WC run on LiVF3 (R-3), -3% biaxial strain in the (0001) plane finished: calculated E_g^dir = 2.189 eV
DFT (PBEsol) run on RbAgO (P4/nmm) finished: frequency of the lowest Γ-point optical mode (negative values denote imaginary frequencies) = -66.50 1/cm